Computed values

With rev-vdW-DF2, we obtain for an ordered monolayer of the phosphonic acid C4H11O3P (R-PO(OH)2 → RPO3H* + ½ H2, R = butyl) on (110) face of bare copper (4.46 molecules per nm², 2 per cell) (remark: this kind of calculation missed its lab check) a SAM thickness (uncoated surface's top atom to molecules' top atom, H atoms excluded) of 6.8 Å.
With rev-vdW-DF2, we obtain for an ordered monolayer of C6H6O (R-OH → RO* + ½ H2, R = phenyl) on (0001) face of bare ruthenium (3.17 molecules per nm², 1 per cell) (remark: this kind of calculation missed its lab check; a ring has leant over, and binds through its carbons) a SAM thickness (uncoated surface's top atom to molecules' top atom, H atoms excluded) of 3.7 Å.